AlTcTh (Pnma, No. 62); r2SCAN; mean atomic volume: 21 Å^3/atom